DFT results

LiTlO2 (I4_1/amd, No. 141)
functional: r2SCAN
volume: 11.9 Å³/atom